Calculated properties

Sb at the coincidence interface of Cu(111) with β-Si3N4(0001), one solute atom per 0.50 nm², matched at 9:1 surface cells, rotated by 0°, Si3N4 strained by -0.3% and -0.3% by PBEsol (remark: not checked against measurements; an idealized interface, with no sites tried inside the Si3N4) -> segregation energy from a substitutional site in bulk Cu (negative if bound) (most stable site) -0.60 eV
Sc at the fcc Cu Σ5 (310)[001] symmetric tilt GB, solute coverage of one atom per 0.81 nm² by RPBE (remark: the same calculation in r2SCAN missed its lab check) -> segregation energy from a substitutional site in bulk Cu (negative if bound) (most stable site) -1.22 eV
P at the coincidence interface of Cu(111) with bcc Ta(110), substituting for Cu 1.4 Å from the interface plane, one solute atom per 0.78 nm², matched at 14:10 surface cells, rotated by 10.2°, Ta strained by 3.1% and -2.7% by r2SCAN (remark: not checked against measurements; an idealized interface, with no sites tried inside the Ta) -> segregation energy from a substitutional site in bulk Cu (negative if bound) -0.76 eV
In at the coincidence interface of Cu(111) with Ta-terminated trigonal Ta2N(0001), substituting on the most compressed Cu site, one solute atom per 0.72 nm², matched at 13:9 surface cells, rotated by 13.9°, Ta2N strained by -1.2% and -1.2% by r2SCAN (remark: not checked against measurements; an idealized interface, with no sites tried inside the Ta2N) -> segregation energy from a substitutional site in bulk Cu (negative if bound) 0.73 eV
chlorine segregated at the Cu(111)∥C-terminated 3C-SiC(-1-1-1) coincidence interface, one impurity atom per 0.72 nm², near-coincidence match of 13:9 surface cells, in-plane rotation 13.9°, misfit accommodated by straining SiC -1.4% and -1.4% by RPBE (remark: not checked against measurements; an idealized interface, with no sites tried inside the SiC) -> segregation energy from a substitutional site in bulk Cu (negative if bound) (most stable site) -0.72 eV
Sn at the coincidence interface of Cu(111) with Ru(0001), one solute atom per 0.72 nm², matched at 13:12 surface cells, rotated by 16.1°, Ru strained by -2.7% and -2.7% by RPBE (remark: not checked against measurements; an idealized interface, with no sites tried inside the Ru) -> segregation energy from a substitutional site in bulk Cu (negative if bound) (most stable site) -0.47 eV
Ti at the coincidence interface of Cu(111) with Ti-terminated TiN(111), one solute atom per 0.66 nm², matched at 4:3 surface cells, rotated by 30°, TiN strained by -2.4% and -2.4% by RPBE (remark: not checked against measurements; an idealized interface, with no sites tried inside the TiN) -> segregation energy from a substitutional site in bulk Cu (negative if bound) (most stable site) -0.21 eV
Ta at the coincidence interface of Cu(111) with N-terminated WC-type TaN(0001), one solute atom per 0.66 nm², matched at 4:3 surface cells, rotated by 30°, TaN strained by -0.6% and -0.6% by r2SCAN (remark: not checked against measurements; an idealized interface, with no sites tried inside the TaN; the two sides sheared, so it depends on the coverage) -> segregation energy from a substitutional site in bulk Cu (negative if bound) (most stable site) -3.03 eV
interfacial Cl at coincident Cu(111)/w-AlN(000-1) (N-terminated), most stable interstitial site, 0.72 nm² per solute atom, 13:9 coincidence of surface unit cells, 13.9° in-plane rotation, strain in AlN of -2.2% and -2.2% by r2SCAN (remark: not checked against measurements; an idealized interface, with no sites tried inside the AlN) -> segregation energy from a substitutional site in bulk Cu (negative if bound) -1.19 eV
Ag at the Cu(111)/bilayer graphene coincidence interface, 1 solute per 0.66 nm², 12:13 surface-cell coincidence, twist 16.1°, graphene strain -1.5% and -1.5% by r2SCAN+rVV10 (remark: not checked against measurements; an idealized interface, with no sites tried inside the graphene) -> segregation energy from a substitutional site in bulk Cu (negative if bound) (most stable site) -0.55 eV